| crystal | symmetry | case | functional | remark | result |
|---|---|---|---|---|---|
| ZrC | No. 225 | Pd in solid solution, element-rich limits at μ_i = μ_i(pure element) or where a vacancy formation energy reaches zero, other compounds neglected | optB86b-vdW on r²SCAN geometries | the same calculation in r2SCAN missed its lab check; this route is in doubt | equilibrium E_a for Zr-vacancy-assisted diffusion from the ground-state site, Zr-rich 11.83 eV; equilibrium activation energy Q for diffusion via Zr vacancies in the C-rich limit, measured from its lowest-energy site 8.35 eV |
| β-Ga2O3 | - | diffusion of oxygen-site sulfur via oxygen vacancies, path: the lowest for long-range travel along one line, charge 0 | HSE06 | not checked against measurements | migration energy 3.52 eV |
| amorphous In-Zn mixed oxide with a molar In-to-Zn ratio of 1:5 | - | O atom (neighbours Zn at 1.96 Å (which has 5 O), Zn at 1.99 Å (4 O), Zn at 2.01 Å (4 O), In at 2.08 Å (4 O); 2.57 Å from the defect) at an O vacancy holding one H (charge -1; as H on metal; the missing O was bonded to 2 In and 1 Zn; nearest metals In at 1.7 Å, Zn at 1.8 Å, In at 2.6 Å, Zn at 2.8 Å and In at 3.0 Å) | r²SCAN ΔSCF | not checked against measurements; a learned potential made the glass; it may ionize in a larger cell; metals trap two of the electrons, and in HSE06 such forms are almost never as stable as charge +1; without the cell's charged background, about 0.2 eV higher per unit of positive charge | O 1s core-level binding energy shift relative to the O average in the defect-free film -0.36 eV |
| clean (100) surface of copper | - | O atom (bonded to H and O, and to Cu of the surface; one of 2 alike) of intact adsorbed H2O2, adsorption density 0.99 nm⁻² | PBEsol ΔSCF on r²SCAN+rVV10 geometries | not checked against measurements; at best metastable, as a reacted form is lower | O 1s CLS (ref. O bonded to H and O in gaseous H2O2, work function of the adsorbate-free surface added) -3.98 eV |
| the gas-phase protolysis ZrCl4 + CH3CH(CH3)OH → Zr(CH3CH(CH3)O)Cl3 + HCl | - | - | PBE0-D3(BJ)//ωB97X-D3(BJ) | the same calculation in ωB97M-V missed its lab check on activation energies; the saddle lies below the separated products | Δ‡H at 298 K (singlet PES, referenced to separated reactants) -9.8 kJ/mol |
| diamond-cubic Ge | Fd-3m | N on Ge's site next to Si on Ge's site, at the measured lattice, charge 0, spin 1/2, about Cs symmetry, nucleus: Ge with 4 Ge at 2.44 to 2.45 Å, 2.44 Å from the atom with the most spin | PBEsol on HSE06 geometries | - | site spin magnetisation (Voronoi-cell integration) 0.033 electrons |
| α-cristobalite SiO2(101) slab bearing 4.9 single silanols (≡Si-OH) per square nanometer of surface | - | band of the Si-O stretch of OH bonded to Si (mixed with the motion of the slab's own bonds; 5 modes per cell) at the reacting site after the step O-HfCl3* + Me2NNH2 → O-HfCl2(NHNMe2)* + HCl (earlier: HfCl4 binds at O-H and loses Cl as HCl), 1.6 nm² supercell | rev-vdW-DF2 | such values missed their lab check in r2SCAN+rVV10; the product may have lower forms | harmonic vibrational frequency (intensity-weighted average) 937 1/cm |
| clean TiN(100) slab | - | Zn atom (bonded to 2 C, and to N of the surface) of intact adsorbed ZnMe2, adsorption density 0.86 nm⁻² | RPBE ΔSCF on r²SCAN+rVV10 geometries | not checked against measurements | core-level Zn 2p3/2 binding-energy shift (relative to Zn bonded to 2 C in gaseous ZnMe2, after adding the adsorbate-free surface's work function) -3.92 eV |
| wurtzite AlN | P63mc | Hf on Al's site next to O on N's site, charge -1, spin 1/2, about Cs symmetry, nucleus: Hf with 1 O at 2.08 Å and 4 N at 2.09 to 2.84 Å, part of the defect and with the most spin | HSE06 | - | site spin magnetisation (Voronoi-cell integration) 0.409 electrons; site-projected net spin of s character (PAW sphere) 0.002 electrons; PAW-sphere p spin population of the atom 0.007 electrons; d contribution to the site's PAW-sphere spin magnetisation 0.289 electrons |
| GaAs | F-43m | Se on As's site at the Ga core of the 30° Shockley partial, Burgers vector 1/6⟨112⟩, line along ⟨110⟩, glide plane (111), core structure: glide set, with its core atoms paired along the line, one defect per 16.0 Å of line | HSE06 on r²SCAN geometries | the same calculation in r2SCAN missed its lab check in Si; includes the potential of a charged line, which depends on the cell | segregation energy to the dislocation with E_F at VBM + 0.42 eV, sign chosen so that positive means attraction 0.37 eV; segregation energy to the dislocation with E_F at VBM + 1.27 eV, sign chosen so that positive means attraction 0.37 eV |
| Si(111), with one H on each top Si atom | - | recoil ejection of SiH from the surface, kick 50° from the outward normal at a random open azimuth to the group SiH as a whole, which has 3 Si-Si bonds to the surface and whose Si lies 1.50 Å below the highest atom, 1.15 nm² cell at 0 K, one trajectory after a recoil of 10.3 eV | r²SCAN molecular dynamics | - | normal translational energy of SiH at t = 9.97 fs 3.72 eV; normal translational energy of SiH at t = 21.55 fs 2.54 eV; normal translational energy of SiH at t = 34.84 fs 1.46 eV; normal translational energy of SiH at t = 53.13 fs 0.95 eV; normal translational energy of SiH at t = 72.89 fs 0.97 eV; normal translational energy of SiH at t = 92.88 fs 0.80 eV |
| monoclinic HfO2 | P21/c | Y on Hf's site next to interstitial H, charge +1, spin 1/2, about C1 symmetry, nucleus: Hf with 7 O at 2.06 to 2.19 Å, 2.17 Å from the atom with the most spin | r²SCAN on HSE06 geometries | the isotropic part lacks core polarization | ¹⁷⁷Hf isotropic hyperfine parameter a_iso -16.1 MHz; ¹⁷⁷Hf anisotropic hyperfine parameter b (A∥ = a + 2b) -0.50 MHz |
| gaseous SnMe2 | - | name: dimethyltin | binary-encounter-Bethe (BEB) theory on G0W0 levels//ωB97X-D3(BJ) | not checked against measurements | Maxwellian electron-impact ionization rate coefficient at T_e = 2 eV 7.8e-16 m³/s; Maxwellian electron-impact ionization rate coefficient at T_e = 3 eV 4.6e-15 m³/s; Maxwellian electron-impact ionization rate coefficient at T_e = 5 eV 2.3e-14 m³/s; Maxwellian electron-impact ionization rate coefficient at T_e = 10 eV 1e-13 m³/s |
| Ru/o-ZrO2/Ru stack in short circuit ((111)-oriented Pca2_1 film, (0001)-oriented metal) | - | 6 cation planes thick, hcp Ru strained to fit the film, abrupt single-domain model, polarization counted from cubic fluorite, with 1/2 O removed and 1/2 F added for each outermost cation at its top interface, polarized toward the top interface | r²SCAN+rVV10 | not checked against measurements; includes any change in the interface's reconstruction | energy change from the stoichiometric interface (relative to O2 and F2 at 0 K, uncorrected) -0.30 eV per O replaced |
| Ta2Si | No. 140 | isolated [001] nanowire with a diameter of 0.85 nm, made, 18 atoms/cell, cell formula Ta12Si6 | r2SCAN | magnetic here, unlike the bulk, perhaps spuriously; functionals differ widely on its moments | g(E_F), electronic density of states per atom at the Fermi level 0.501 states/(eV atom) |
| Ta(NtBu)(NEt2)3 adsorbed on bare Si0.5Ge0.5(100), with buckled dimers (p(2×2)) | - | adsorbed as the whole molecule, 0.41 per square nanometre | r²SCAN+rVV10 | partly dissociated, with a bond stretched by over 18%; one random arrangement of the alloy | surface distortion energy 0.75 eV; adsorbate strain energy (distortion/interaction analysis) 3.34 eV; interaction energy between the deformed adsorbate and the deformed surface -6.77 eV; nonlocal dispersion contribution to the adsorption energy -1.14 eV |
| amorphous InGaZnO_x (In/Ga/Zn molar ratio 5/1/3) | - | In atom (bonded to 5 O; to 6 O without the defect; 2.36 Å from the defect) at an O vacancy holding one H (charge +1; as H on metal; the missing O was bonded to 2 In and 2 Zn; nearest metals Zn at 1.9 Å, Zn at 2.0 Å, In at 2.2 Å, In at 2.4 Å and Ga at 3.3 Å) | r2SCAN | not checked against measurements; a learned potential made the glass; without the cell's charged background, about 0.2 eV higher per unit of positive charge; with the core hole its sign may differ | initial-state In 1s binding energy relative to the average for indium in the defect-free film 0.27 eV; change in the atom's initial-state In 1s binding energy on introducing the defect 0.14 eV |
| (0001) surface of β-Si3N4 covered by 6.0 NH2 and 6.0 NH per nm² | - | reaction N-H* + Fe(iPr-amd)2 → N-Fe(iPr-amd)* + HiPr-amd (first ligand exchange; iPr-amd = N,N'-diisopropylacetamidinato), surface cell area 1.50 nm² | HSE06-D3(BJ)//r²SCAN+rVV10 | not checked against measurements | energy of adsorption before reaction, with negative values for bound states -1.03 eV; reaction energy from separated reactants to separated products 0.16 eV; energy change from the separated reactants to the separated products, at the energetically preferred site found -0.24 eV; E_rxn with the gaseous product still adsorbed, relative to the separated reactants -0.66 eV; energy needed to release the adsorbed product into the gas phase 0.82 eV |
| gaseous LaCl3(thf) | - | name: trichloro(tetrahydrofuran)lanthanum | r²SCAN-D4//ωB97X-D3(BJ) | not checked against measurements | adiabatic IE 9.23 eV; electron affinity (adiabatic) 0.63 eV; first VDE of the corresponding monoanion 1.16 eV |
| SiH2Cl adsorbed on Co/Si-terminated CoSi(100) precovered with 3.4 CH2CHCH2 per nm² | - | 1.17 nm² cell | RPBE//rev-vdW-DF2 | the same calculation in rev-vdW-DF2 missed its lab check on clean surfaces; the layer rearranges into a higher form than its reference, and a lower one may exist | energy of formation from SiH4(g), HCl(g) and H2(g) -0.54 eV; change in adsorption energy relative to the clean surface (positive = weaker binding) 0.85 eV |
| elementary step cyclo[CCHCH2CHCCHCH2CH]* → cyclo[CCCH2CHCCHCH2CH]* + H* on the Pt(111) surface | - | - | harmonic transition-state theory on optB88-vdW//rev-vdW-DF2 | the same calculation in rev-vdW-DF2 missed its lab check on barriers | 200 °C forward rate constant, log10(k/s⁻¹) 2.4; 300 °C forward rate constant, log10(k/s⁻¹) 4.4; 400 °C forward rate constant, log10(k/s⁻¹) 5.7; log10 k_b (s⁻¹ per site, unit coverages) at 300 °C 5.7 |
| clean (0001) surface of ruthenium | - | C atom (bonded to 2 H, N and C) of intact adsorbed (3-aminopropyl)triethoxysilane, adsorption density 0.63 nm⁻² | RPBE ΔSCF on r²SCAN+rVV10 geometries | not checked against measurements | core-level C 1s binding-energy shift (relative to C bonded to 2 H, N and C in gaseous APTES, after adding the adsorbate-free surface's work function) 0.20 eV |
| ordered Mg0.5Zn0.5O | No. 26 | S_O, ordered alloy, lattice site 2a, coordination shell Mg ×2, Zn ×2 at avg. 1.98 Å | r²SCAN with HSE06 band edges | the host's gap may be too narrow | double donor level (+1/+2) above E_v 0.41 eV; double donor level (+1/+2) below E_c 3.46 eV; donor level (0/+1) above E_v 0.88 eV; donor level (0/+1) below E_c 2.99 eV |
| 4H-SiC | - | carbon vacancy complexed with a vanadium substitutional on silicon, C at the h site, Si at the k site, total moment 1 μB for q = +2 and 2 μB for q = +1, metastable geometry for q = +1 | r2SCAN | such energies were too low in their lab check | vertical emission energy for radiative electron capture at charge state +2 2.10 eV; Franck-Condon photoionization energy for hole release from charge +2 0.51 eV |
| ordered GeSe0.75S0.25 | No. 2 | Ga_Ge, ordered alloy, 2i site coordinated by 1 S and 2 Se, mean distance 2.53 Å | DD-RSH-CAM | - | minimum Ga–S interatomic distance in charge state +1 2.27 angstrom; distance of the Ga atom from the lattice site, charge +1 0.72 angstrom; minimum Ga–S interatomic distance in charge state 0 2.41 angstrom; distance of the Ga atom from the lattice site, charge 0 0.09 angstrom; minimum Ga–S interatomic distance in charge state -1 2.59 angstrom; distance of the Ga atom from the lattice site, charge -1 0.21 angstrom |
| zinc-blende AlP | No. 216 | Ni_i, defect conc. 1E20/cm³, charge 0 | HSE06 (partly with r²SCAN force constants) + T-matrix and Boltzmann transport | the same calculation in r2SCAN missed its lab check; rough, as an atom is too loosely held to be harmonic | mean defect-induced phonon scattering rate at 1 THz 1.6 ns⁻¹; mean defect-induced phonon scattering rate at 1.5 THz 35 ns⁻¹; mean defect-induced phonon scattering rate at 2 THz 4.3 ns⁻¹; mean defect-induced phonon scattering rate at 3 THz 12 ns⁻¹; mean defect-induced phonon scattering rate at 4 THz 57 ns⁻¹; mean defect-induced phonon scattering rate at 6 THz 37 ns⁻¹ |
| clean (111) surface of palladium | - | Ru atom (bonded to 4 O) of intact adsorbed RuO4, adsorption density 0.95 nm⁻² | PBEsol ΔSCF on r²SCAN+rVV10 geometries | not checked against measurements; less sure for a transition metal in a compound | E_B(Ru 3d5/2) + Φ(adsorbate-free surface) − E_B(Ru 3d5/2 of Ru bonded to 4 O in gas-phase RuO4) -6.68 eV |
| hydroxyl-terminated α-Al2O3(0001) (15.3 μ-OH/nm²) | - | band of the O-H stretch of hydrogen-bonded OH bonded to two Al (the higher in wavenumber of 2 such; one mode per cell) at the reacting site before the step O-SiMe3* + TiCl4 → O-TiCl3* + SiMe3Cl (earlier: SiMe3(NMe2) binds at O-H and loses NMe2 as HNMe2), 1.4 nm² supercell | PBEsol | - | d_avg of the bonds involved in the stretching mode 0.971 angstrom |
| Mn substituting for Cu at the Σ5 (310)[001] symmetric tilt grain boundary in θ-CuAl2 | - | 1.1 solute atoms per nm² | RPBE | not checked against measurements; may include another fault beside the boundary; the solute's site lies off the boundary plane | segregation energy at the most favourable site relative to the corresponding bulk CuAl2 site, negative if bound 0.02 eV |
| the fourth transition state in the aqueous cleavage of the Si-O bond of Si(OH)2F-OSi(OH)3 (a cluster model of SiO2) by HF | - | 1 further explicit water, etchant at 1 mol/L, associative path; at this point: Si-O breaks | B3LYP-D4/C-PCM | - | r(Si–O_leaving) 2.222 angstrom; magnitude of the imaginary vibrational frequency 136 1/cm |
| surface reaction Si3H8(a) → SiH3SiH2SiH2(a) + H(a) on the Si termination of Mo3Si(110) in the presence of 8.9 preadsorbed Si atoms per nm² | - | 1.35 nm² surface supercell | rev-vdW-DF2 | this method missed its lab check on clean surfaces' barriers; it binds differently on the clean surface | ΔΔE_TS (covered − clean, each vs. gas phase) 1.80 eV |
| reaction SiF4(g) + SiHCl3(g) → SiCl3SiF3(g) + HF(g) | - | - | ωB97X-D3(BJ) | - | ΔS_r(T = 298 K, P = 1 bar) -3.4 J/(mol K); zero-point vibrational energy contribution to the heat of reaction -4.0 kJ/mol |